First-principles data

We ran Slack's formula on r2SCAN+rVV10's elastic constants on stannite Cu2CdSnTe4 and found that its lattice thermal conductivity at 300 K from the Slack model is 1.7 W/m·K.
When the orthorhombic TiCu3Zn (001) surface in Cmcm is calculated with r2SCAN, the surface energy σ is 1.7 J m⁻².
When the rhombohedral ThSc2Fe9 (01-15) surface in R-3m is calculated with r2SCAN, the surface energy σ is 2.1 J m⁻².
When Mg31TlGe16 in I-43m is calculated with r2SCAN, the mean atomic volume is 22 Å3/atom.